Computed values

## Pt3PdSiGe3 (Pm), on the lattice of Pt3NiSiGe3
GGA-PBE results
theoretical band gap: 0.00 eV

## SrCdSnH2 (P3m1)
r²SCAN results
elastic constant C44: 27.06 GPa

## Ba2ZrTiO6 (P4/mmm), external pressure of 8 GPa
PBEsol+D3(BJ) results
volume: 12.8 Å³ per atom

## Pb3P2O8 (C2)
GGA-PBEsol results
remark: doubtful
hole mass (harmonic mean over directions): 1.661 m_e

## Rb4WS4 (P-43m)
PET-OMat-S (machine-learned potential) results
formation energy: -0.81 eV per atom

## Ti3Ni3Al2 (Pm), +2% biaxial (001) strain at constant perpendicular cell length
GGA-PBEsol results
mean distance to the nearest neighbour: 2.541 Å
shortest distance from Al to its first shell of neighbours: 2.514 Å
longest distance from Al to its first shell of neighbours: 3.088 Å

## chalcopyrite copper indium diselenide (I-42d), +0.75% strain applied along the [110] axis
GGA-PBE results
mean transverse strain: -0.236 %

## In4N3P (Pmm2)
SevenNet-0 (machine-learned potential) results
formation energy: 0.10 eV per atom

## BiSi3 (Im-3m), -1% biaxial strain in the (001) plane
r²SCAN results
density: 5.939 g/cm³
mean distance to the nearest neighbour: 2.725 Å
shortest distance from Bi to its first shell of neighbours: 2.725 Å
longest distance from Bi to its first shell of neighbours: 2.760 Å
strain normal to the (001) plane: 0.287 %

## TiNbGe2 (Cmmm), -0.5% biaxial strain in the (001) plane
r²SCAN results
lattice constant a: 3.629 Å
lattice constant b: 4.721 Å
lattice constant c: 7.619 Å
density: 7.277 g/cm³
mean distance to the nearest neighbour: 2.612 Å
shortest distance from Ge to its first shell of neighbours: 2.594 Å

## CuAlI4, 2D sheet, isotropic in-plane strain of +1%
PBE+D3(BJ) results
electron affinity: 4.27 eV

## Pb4S2SeTe (Pm), +0.75% equibiaxial strain in (100)
rev-vdW-DF2 results
lattice constant a: 4.357 Å
lattice constant b: 4.389 Å
lattice constant c: 12.49 Å
density: 7.644 g/cm³
mean distance to the nearest neighbour: 2.935 Å
shortest distance from S to its first shell of neighbours: 2.848 Å

## BaPbAl4Te8 (P422)
GGA-PBE results
lattice constant a: 8.461 Å
lattice constant c: 6.751 Å
density: 5.061 g/cm³
mean distance to the nearest neighbour: 2.782 Å
shortest distance from Al to its first shell of neighbours: 2.651 Å
longest distance from Al to its first shell of neighbours: 2.665 Å

## digallium pentatelluride (I4/m)
PET-OMat-S+D3(BJ) (machine-learned potential) results
elastic constant C44: 19.91 GPa
Poisson's ratio (Hill average): 0.181
longitudinal speed of sound in a polycrystal: 2.882 km/s
transverse speed of sound in a polycrystal: 1.798 km/s
elastic Debye temperature: 189.2 K

## ScBiAl2O6 (R3), +1% equibiaxial strain in (0001)
GGA-PBE results
strain normal to the (0001) plane: -0.582 %

## LaH3O3 (P63)
SevenNet-0 (machine-learned potential) results
remark: doubtful
volume: 10.4 Å³ per atom

## bismuth oxyfluoride (R-3m)
GGA-PBEsol results
remark: without LO-TO splitting
highest zone-center phonon: 474 cm⁻¹

## α-quartz SiO2 (P3121), +0.75% biaxial strain in the (0001) plane
PBE+D4 results
electron effective mass: 0.50 electron masses
experiment: SiO2 (amorphous): electron mass = 0.5 m_e (film, tunnelling effective mass, thermally grown thin oxide, Fowler-Nordheim tunnelling)

## Au3Ag2In2Bi3 (C2/m)
GGA-PBE results
density of states within about 0.2 eV of the Fermi level: 0.427 states/eV per atom

## lanthanum lutetium oxide (P3m1)
revPBE results
formation energy: -3.41 eV per atom

## Ga2AlPAs2 (Imm2)
BLYP+D3 results
electron effective mass: 0.07 electron masses

## SnSi3O8 (P3)
rigid-ion Morse (force field) results
volume: 18.5 Å³ per atom

## In5AlP6 (P-4m2)
PET-MAD-S 1.6 (machine-learned potential) results
elastic constant C44: 43.90 GPa
Poisson's ratio (Hill average): 0.290
Vickers hardness (empirical estimate): 4.905 GPa
longitudinal speed of sound in a polycrystal: 5.003 km/s
transverse speed of sound in a polycrystal: 2.719 km/s
elastic Debye temperature: 309.7 K

## thiospinel CoNi2S4 (Fd-3m), +2% biaxial strain in the (100) plane, other dimensions held
PET-MAD-S 1.6 (machine-learned potential) results
energy relative to the unstrained cell: 10.27 meV/atom
mean in-plane stress, positive in tension: 5.388 GPa